Simulation summary

gaseous CH3OO, name: methylperoxyl radical by ωB97M-V//ωB97X-D3(BJ) → change in the anion's energy on relaxing from the neutral's geometry -0.47 eV
gaseous OsS, name: osmium monosulfide by ωB97M-V//ωB97X-D3(BJ) → change in the anion's energy on relaxing from the neutral's geometry -0.01 eV
gaseous Te(NH2), name: amidotellurium by ωB97M-V//ωB97X-D3(BJ) → change in the anion's energy on relaxing from the neutral's geometry -0.35 eV
gaseous AsS2, name: arsenic disulfide by ωB97M-V//ωB97X-D3(BJ) → change in the anion's energy on relaxing from the neutral's geometry -0.35 eV
gaseous Ni(NMe2)2, name: bis(dimethylamido)nickel by ωB97M-V//ωB97X-D3(BJ) (remark: a ground state's spin is unsure) → change in the anion's energy on relaxing from the neutral's geometry -0.05 eV
gaseous IrCl3(NH2), name: amidotrichloroiridium by ωB97M-V//ωB97X-D3(BJ) (remark: a ground state's spin is unsure) → change in the anion's energy on relaxing from the neutral's geometry -0.39 eV
gaseous GeOI, name: iodooxogermanium by ωB97M-V//ωB97X-D3(BJ) → change in the anion's energy on relaxing from the neutral's geometry -0.52 eV
gaseous CrS3, name: chromium trisulfide by ωB97M-V//ωB97X-D3(BJ) (remark: spin-contaminated; not a one-electron transition, so may not be a spectrum's first strong band) → change in the anion's energy on relaxing from the neutral's geometry -0.17 eV
gaseous Hf(EtCp), name: (ethylcyclopentadienyl)hafnium by ωB97M-V//ωB97X-D3(BJ) (remark: a ground state's spin is unsure) → change in the anion's energy on relaxing from the neutral's geometry -0.04 eV
gaseous Co(MeCp)H, name: hydrido(methylcyclopentadienyl)cobalt by ωB97M-V//ωB97X-D3(BJ) → change in the anion's energy on relaxing from the neutral's geometry -0.12 eV
gaseous WCl5(NEtMe), name: pentachloro(ethylmethylamido)tungsten by ωB97M-V//ωB97X-D3(BJ) → change in the anion's energy on relaxing from the neutral's geometry -0.22 eV
gaseous Mn(CO)3, name: tricarbonylmanganese by ωB97M-V//ωB97X-D3(BJ) (remark: a ground state's spin is unsure; spin-contaminated) → change in the anion's energy on relaxing from the neutral's geometry -0.23 eV
gaseous SbO2, name: antimony dioxide by ωB97M-V//ωB97X-D3(BJ) → change in the anion's energy on relaxing from the neutral's geometry -0.28 eV
gaseous TaMe2, name: dimethyltantalum by ωB97M-V//ωB97X-D3(BJ) (remark: a ground state's spin is unsure) → change in the anion's energy on relaxing from the neutral's geometry -0.07 eV
gaseous HfI, name: hafnium monoiodide by ωB97M-V//ωB97X-D3(BJ) → change in the anion's energy on relaxing from the neutral's geometry -0.18 eV
gaseous WOI, name: iodooxotungsten by ωB97M-V//ωB97X-D3(BJ) (remark: a ground state's spin is unsure) → change in the anion's energy on relaxing from the neutral's geometry -0.12 eV
gaseous ZrCp(NMe2), name: (cyclopentadienyl)(dimethylamido)zirconium by ωB97M-V//ωB97X-D3(BJ) (remark: a ground state's spin is unsure) → change in the anion's energy on relaxing from the neutral's geometry -0.08 eV
gaseous HfCl(NH3), name: amminechlorohafnium by ωB97M-V//ωB97X-D3(BJ) (remark: a ground state's spin is unsure; more diffuse functions might bind the anion more) → change in the anion's energy on relaxing from the neutral's geometry -0.03 eV
gaseous Rh(allyl), name: (allyl)rhodium by ωB97M-V//ωB97X-D3(BJ) (remark: more diffuse functions might bind the anion more) → change in the anion's energy on relaxing from the neutral's geometry 0.00 eV
gaseous CoO(OH)2, name: dihydroxooxocobalt by ωB97M-V//ωB97X-D3(BJ) → change in the anion's energy on relaxing from the neutral's geometry -0.94 eV
gaseous AsOCl2, name: dichlorooxoarsenic by ωB97M-V//ωB97X-D3(BJ) → change in the anion's energy on relaxing from the neutral's geometry -0.61 eV
gaseous Re(OH)3, name: trihydroxorhenium by ωB97M-V//ωB97X-D3(BJ) → change in the anion's energy on relaxing from the neutral's geometry -0.41 eV
gaseous VCp, name: (cyclopentadienyl)vanadium by ωB97M-V//ωB97X-D3(BJ) (remark: a ground state's spin is unsure) → change in the anion's energy on relaxing from the neutral's geometry 0.04 eV
gaseous ZrOCl, name: chlorooxozirconium by ωB97M-V//ωB97X-D3(BJ) (remark: spin-contaminated) → change in the anion's energy on relaxing from the neutral's geometry -0.05 eV